DFT results

cubic perovskite cesium calcium fluoride, interstitial H atom (H_i) by r²SCAN with HSE06 band edges → photoluminescence linewidth at 300 K for recombination of a valence-band hole with the defect in charge state -1 0.83 eV
β-gallium oxide, In–Zn complex (In_Ga–Zn_Ga) by HSE → (1+/0) CTL above the VBM 0.64 eV, (1+/0) CTL below the CBM 3.55 eV, (0/1−) CTL above the VBM 0.94 eV, (0/1−) CTL below the CBM 3.24 eV
ZB indium phosphide, Se–Sn complex (Se_P–Sn_In) by r²SCAN → (2+/1+) CTL above the VBM 0.96 eV, (1+/0) CTL above the VBM 1.04 eV
ordered Hg0.5Cd0.5S (Pna21, no. 33) by r²SCAN+rVV10 with HSE06 band edges → n-type doping limit (E_CBM − EF) -0.56 eV
ScAg4(121) slab (I4/m, no. 87), ScAg4 termination above ScAg4 by r²SCAN → work function 4.21 eV
inverse spinel zinc orthostannate(110) slab (Imma, no. 74), half a plane of Zn termination above ZnSnO4 by r²SCAN → E_surf 1.19 J/m^2
ThRu2Si2 (I4/mmm), dilute Sb solute by r²SCAN (remark: it replaces Si) → solution energy E_sol at solute saturation 0.39 eV, volume change ΔV 8.9 Å³ per solute atom
InO (indium monoxide) (I4/mmm, no. 139), C-for-O substitution (C_O) by r²SCAN with HSE06 band edges → number of singly occupied orbitals in the +3 charge state 1, number of singly occupied orbitals in the +2 charge state 0.00
NdAuSb(10-10) slab (P63/mmc, no. 194), 0.5 Nd (out of 2 Nd) termination above Au (out of AuSb), Sb (out of AuSb), 1.5 Nd (out of 2 Nd) and AuSb by r²SCAN → work function 2.86 eV
Sr2V2O7 (C2/m), W on V's site by r²SCAN with HSE06 band edges → (1+/0) CTL above the VBM 3.81 eV, (1+/0) CTL below the CBM 1.09 eV
wurtz-kesterite Ag2CdSnS4(010) slab, AgCdS2 termination above SnS, from the bulk band edges by r²SCAN+rVV10 → CBM depth below vacuum 5.12 eV
LuNi0.25Cr0.75O3 (Pnma, no. 62), random-alloy phase by r²SCAN+U → ΔEf -3.02 eV atom⁻¹